Crystal	Space group	Case	Theory	Result
RbLuAgTe₄	P4/nmm	-	PBEsol	V/N 29.9 Å3/atom
Sr₄Bi₂O	I4/mmm	no spin	r2SCAN	shear modulus G 29 GPa; Young's modulus 70 GPa